Formula  Symmetry  Case  Method  Remark  Result  lab value
α-GeTe  R3m  -  r2SCAN  -  mass density 5.94 g cm⁻³; decomposition energy ΔEd (compound minus competing phases) 36 meV atom⁻¹; energy of cohesion 3.10 eV/atom  density 6.2 g/cm³ (approximate), cohesive energy 589 kJ/mol (heats of formation)
Au4Ge4La3 (114)  Immm  -  RPBE  -  ΔE_OH* (RPBE) -1.03 eV; ΔE_CO* (RPBE) -0.50 eV; E_ads(OH) − E_ads(CO) (RPBE) -0.52 eV  -
Co4HfSi4Sr2  I4/mmm  -  r2SCAN  -  enthalpy of formation -0.53 eV/atom  -
Cs2KInF6:Cr³⁺ at 4 GPa  -  -  embedded-cluster CASCI(3,5) on r²SCAN orbitals  -  ²E excitation energy 1.970 eV; Stokes shift ΔES(⁴T_2) 0.348 eV; emission energy Eem 1.394 eV  -
CsIr2Si2  I4/mmm  -  r²SCAN+rVV10  -  total magnetic moment per atom 0.00 μB per atom  -
CuGaMg (010)  Cmcm  -  RPBE  -  ΔE_H (RPBE) -0.01 eV; ΔE_CH3* (RPBE) 1.18 eV; RPBE adsorption energy of H relative to that of CH3 -1.19 eV  -
LiLu2Pd (111)  Fm-3m  -  r2SCAN  -  surface energy γ 1.04 J m-2  -
cubic YOF  F-43m  -  r²SCAN+D4  -  mass density 5.31 g cm⁻³; decomposition energy ΔEd (compound minus competing phases) 47 meV atom⁻¹  YOF (rhombohedral, R-3m): density 5.23 g/cm³ (powder, X-ray density, X-ray diffraction)
Pd8H  F-43m  -  r2SCAN  -  mass density 11.44 g cm⁻³; energy of cohesion 3.91 eV/atom; density of states at the Fermi energy 1.329 per eV per atom  -
B2ErFe2  I4/mmm  -  r2SCAN  4f moments left out  maximum local magnetic moment 1.84 μ_B; magnetisation μ0M 0.67 T; absolute DOS spin polarization at EF 28 %; energy advantage of parallel spin alignment over the best alternative arrangement 9 meV per magnetic atom  -
Li4O12Ti5  C2/c  -  r2SCAN  -  mass density 3.50 g cm⁻³; decomposition energy ΔEd (compound minus competing phases) 5 meV atom⁻¹; energy of cohesion 6.10 eV/atom  Li4O12Ti5 (spinel, Fd-3m): density 3.5 g/cm³ (theoretical (X-ray) density)
BLuPt3  P4mm  -  r2SCAN  -  total magnetic moment per atom 0.00 μB per atom  -
beta-Ag2HgI4  -  point defect H_i  r²SCAN+rVV10, against HSE06's band edges  -  donor level below the CBM 0.92 eV; Hi acceptor level above the VBM 1.28 eV; energy separation between the deepest defect level and the nearest band edge 0.92 eV  -
La2N  R-3m  -  r2SCAN  -  mass density 6.07 g cm⁻³; energy of cohesion 5.23 eV/atom; density of states at the Fermi energy 0.479 per eV per atom  -
LuOBr  P4/nmm  (001) surface  r²SCAN+rVV10  -  surface energy γ 0.15 J m-2  -
S4SbTl3  I-43m  -  HSE06  -  calculated band gap Eg 1.87 eV  -
Be4N12P6S  I-43m  -  r2SCAN  -  compression modulus 166 GPa  -
CeEuRu6B4  Pmmm  (001) surface  RPBE  -  ΔE_N (RPBE) -1.24 eV; ΔE_O (RPBE) -1.10 eV; ΔE_N* − ΔE_O* (RPBE) -0.14 eV  -
NbC/AlN/GaN structure under −2.2% strain with a 13-monolayer AlN barrier and In in channel plane 2  -  -  Ours   (LDA)  planes in order from the GaN  carrier density per unit area 23.6 10¹²/cm²; mean barrier height ⟨ΦB⟩ 2.27 eV; minimum nitride-plane buckling 0.58 Å; depth of the confined electron gas 3.46 Å; energy difference between subbands 1.08 eV  -
AuCaP  P63/mmc  -  r²SCAN+rVV10  -  surface energy γ of the lowest-energy face in its most stable termination 0.93 J m-2  -
negatively charged NV center with three cap-site silicon atoms in diamond strained by (+0.3%, +0.3%, 0%)  -  -  VASP (PBE)  -  D_ZFS 2510 MHz; transverse zero-field splitting E 0.710 MHz; Fermi contact interaction for carbon-13 at C1 80.6 MHz; anisotropic hyperfine constant b of ¹³C at C1 26.3 MHz  -
KO2Sb  C2/c  -  G0W0 with spin-orbit coupling  -  calculated band gap Eg 3.77 eV  -
TlPb2BrCl6  P21/m  (001) surface  band alignment in G0W0 (on r²SCAN's bands)  -  G0W0 ionization potential 8.98 eV; EA (G0W0, most stable surface) 5.62 eV  -
Si(111) surface with 2/3 ML CH3 and 1/3 ML I  -  -  PBEsol  -  grafting energy -0.0232 eV per site  -